First-principles data

| crystal | symmetry | method | remark | energy of mixing from NiSi2 and RuSi2 in the Fm-3m structure [meV/atom] |
|---|---|---|---|---|
| NiRuSi<sub>4</sub> | P4/mmm, no. 123 | r²SCAN | doubtful: it includes the strain energy of another functional's geometry | -60.53 |